Within HSEsol, Sc₆TeO₁₂ (space group #148) is found to have a formation enthalpy of -3.31 eV atom⁻¹.